First-principles data

At the r2SCAN-D4/SMD//B3LYP-D4 with no outer waters level, the aqueous conversion of C4H5O6⁻ (singlet, protonated at alcohol O ×2 and carboxyl O) to C4H5O6⁻ (singlet, closed by a hydrogen bond from an acidic OH to another of its oxygens, protonated at alcohol O ×2 and carboxyl O) (ligand, in any protonation state: L-tartrate) (remark: not checked against measurements) shows a standard Gibbs energy change at 25 °C of -18.7 kJ/mol. According to ωB97M(2)//PBE0-D3(BJ), the gas-phase reaction Al(N(CH3)2)2Cp → AlH(N(CH3)2)Cp + CH3NCH2 (remark: the same calculation in ωB97M-V missed its lab check on main-group barriers) has an activation enthalpy at 298 K (one step) of 180.0 kJ/mol. At the r2SCAN+rVV10//rev-vdW-DF2 level, PF₃ adsorbed on the (111) facet of CoSi₂ with Si as the terminating layer (remark: the same calculation in rev-vdW-DF2 missed its lab check) shows an adsorption energy (negative if bound) of -1.69 eV and a formation energy (against HF(g), PH3(g) and H2(g)) of -3.09 eV. According to DFT-r2SCAN, an In atom (bonded to 5 O; 3.31 Å from the defect) at an O vacancy holding one H (charge -1; as H on metal; the missing O was bonded to 3 In and 1 Zn; nearest metals Ga at 1.7 Å, In at 1.7 Å, In at 2.5 Å, In at 2.9 Å and Zn at 3.2 Å) in amorphous In-Ga-Zn-O (In:Ga:Zn = 4:1:1) (remark: such values missed their lab check, which had only other elements; a learned potential made the glass; metals trap two of the electrons, and in HSE06 such forms are almost never as stable as charge +1; the sign means little, as η is near 1) has a quadrupole coupling C_Q of ¹¹⁵In of 67 MHz and a field-gradient asymmetry η of 0.99. At the DFT-PBEsol level, interstitial Co in Ni2Al3 (space group P-3m1) (remark: it's magnetic in only some functionals) shows a local magnetic moment of the Co defect atom along the cell's of 0.00 μB. At the r2SCAN on HSE06 geometries level, a F_O-V_Sn pair in cassiterite (tin dioxide) (spin-1/2 center with charge -2 and roughly C1 symmetry) shows a net spin on all the F atoms of 0.00 electrons, a net spin on all the O atoms of 1.02 electrons and a net spin on all the Sn atoms of -0.02 electrons. According to DFT-r2SCAN, tetragonal (P42/nmc) HfO2 with Sr on 3.12% of the cation sites and compensating vacancies on 1.56% of the O sites (clamped to the polar phase's (111) plane at +2% biaxial strain, in its own lowest orientation, one quasi-random Hf31SrO63 cell) (remark: not checked against measurements; the tetragonal cell is distorted, and is tetragonal only on average) has a mean optical permittivity of 4.62. At the r2SCAN+rVV10 level, the reaction imidazole → N2C3H3* + H* (by N-H scission, opening one of the surface's Si-O bonds) on methylated amorphous SiO2 (a model of SiOCH), with 2.8 Si-CH3 and 1.4 OH per nm² (1.45 nm² cell) (remark: this method missed its lab check on barriers; a lower path may exist; one patch of a glass that a learned potential made; the slab may have a lower form) shows an activation barrier (from the adsorbed state) of 2.59 eV and a transition-state energy (relative to the separated reactants) of 1.51 eV. According to scalar-relativistic r2SCAN, a two-atom system of uncharged N and Na in free space (lowest state found, V(r)/(Z_1Z_2e²/4πε_0r)) (remark: not checked against measurements) has a screening function (1.3 Å apart) of 0.00811, a screening function (1.4 Å apart) of 0.00579, a screening function (1.5 Å apart) of 0.00342, a screening function (1.6 Å apart) of 0.00168, a screening function (1.8 Å apart) of -0.000366 and a screening function (2 Å apart) of -0.00158. At the DFT-PBEsol level, ZrNi₂Al₅ (space group I4/mmm) (structure optimized with r2SCAN) shows a mean Fermi velocity of 5.80 ×10⁵ m/s. At the DD-RSH-CAM level, Ag on La's site in hexagonal La2O3 (space group P-3m1) shows a distance from the Ag atom to its nearest neighbour, O (charge -4) of 2.87 Å and a displacement of the Ag atom from the lattice site (charge -4) of 0.53 Å. At the harmonic transition-state theory on r2SCAN+rVV10//rev-vdW-DF2 level, the reaction Mo(PhEt)2* → Mo(cyclo[C(CHCH3)CHCHCHCHCH])(PhEt)* + H* on Mo(110) precovered with 0.6 PhEt per nm² (1.75 nm² cell, PhEt: ethylbenzene) (remark: the same calculation in rev-vdW-DF2 missed its lab check on clean surfaces' barriers; may be too fast, as any rise to the separated fragments isn't counted) shows a log10 of the forward rate constant in s⁻¹ (200 °C) of 12.4, a log10 of the forward rate constant in s⁻¹ (300 °C) of 12.6 and a log10 of the forward rate constant in s⁻¹ (400 °C) of 12.7. According to HSE06 on r2SCAN geometries, a Ga atom (neighbours O at 1.80, 1.83, 1.88 and 1.89 Å; nearest metal Ga at 3.07 Å; 4.41 Å from the defect) at an O vacancy holding one H (charge 0; as H on metal; the missing O was bonded to 3 Ga; nearest metals Ga at 1.6 Å, Ga at 1.7 Å, Ga at 1.9 Å, Zn at 3.2 Å and Ga at 3.3 Å) in amorphous Ga-Zn mixed oxide with a molar Ga-to-Zn ratio of 5:1 (remark: a learned potential made the glass; this form is never the stable one in HSE06) has a net s spin on the atom (in its PAW sphere) of 0.010 electrons, a net p spin on the atom (in its PAW sphere) of 0.011 electrons and a net d spin on the atom (in its PAW sphere) of 0.002 electrons. According to optB88-vdW//rev-vdW-DF2, CHCHCHC(a) → CCHCHC(a) + H(a) on TiN(100)-N/Ti (remark: not checked against measurements) has a reaction energy (each species adsorbed separately) of 1.11 eV. According to HSE06 (relaxed in HSE06), F_i in a-In-Ga-Zn-O (In:Ga:Zn = 3:2:1) (site average, E_F at the conduction-band edge, referenced to ½F₂) (remark: a learned potential made the glass; not checked against measurements) has a formation energy (charge -1) of -2.99 eV. According to ωB97M-V/SMD//B3LYP-D4 with 12 explicit outer waters, the aqueous half-reaction [Cu(C2H8N2)(H2O)3]²⁺ + e⁻ ⇌ [Cu(C2H8N2)(H2O)]⁺ + 2 H2O (ligand, in any protonation state: ethylenediamine) (remark: the method's mean absolute error on like measurements is 0.19 V) has a standard reduction potential vs SHE of -0.14 V.